At the r²SCAN level, Fe3Pt6Mn2Ni in C2/m (remark: not the ground state) shows a magnetic moment of 1.81 μB per atom.
According to TM, a neutral vacant Cu site in Cu1 Ni4 Ti1 in F-43m, cubic (24 atoms per supercell) has a density of states within about 0.4 eV of the Fermi level of 0.799 states/eV per atom.
At the r²SCAN level, Mo1 N1 Ta1 in Cm, monoclinic shows a density of states within about 0.4 eV of the Fermi level of 0.545 states/eV per atom.
At the OFR2 level, W substituting for Mo (14-fold site) in Nb4Mo3Rh in Pmmm (1 in 12) shows a density of states within about 0.4 eV of the Fermi level of 0.680 states/eV per atom.
At the r²SCAN level, the (11-20) surface of InGa4As2Sb3 in R3m (8.5 Å film) shows a mean distance to the nearest neighbour of 2.557 Å, a distance between the film's outermost nuclei of 7.160 Å and a shortest distance between two atoms of 2.419 Å.
At the PBEsol level, the (101) surface of Ca3Y in P4/nmm (11.1 Å film) shows a work function of 2.78 eV.
According to r²SCAN, Cu2 Na3 O6 Sb1 in C2/m, monoclinic (remark: not the ground state) has a largest spin moment on one atom of 0.668 μB.
According to HSE06, a (110)-oriented surface of Cu1 Sc2 Se1 in Cmcm, orthorhombic (10.8 Å thick film) has a work function of 3.01 eV.
At the rVV10 level, a substitutional In impurity at the Pb site (5-fold site) in Cd1 Pb3 S4 in Imm2, orthorhombic (1 of 9 replaced) (remark: doubtful: the moment doesn't fit the electron count, so bands are partly filled on this k-mesh) shows a net spin moment of the cell of 0.706 μB and a largest spin moment on one atom of 0.138 μB.
At the r²SCAN level, a (110)-oriented surface of Fe2 In1 Nb1 in Fm-3m, cubic (4.3 Å thick film) shows a mean distance to the nearest neighbour of 2.601 Å, a distance between the film's outermost nuclei of 3.220 Å and a shortest distance between two atoms of 2.542 Å.
According to rVV10, a sheet of SnCl2 in C2/m (2 layers) has an electron effective mass of 0.65 electron masses.
At the rev-vdW-DF2 level, a substitutional Al impurity at the Sn site (next to 6 S) in ordered SnS1.5Se0.5 in P3m1, trigonal (1 of 8 replaced) shows a substitution energy of -0.68 eV.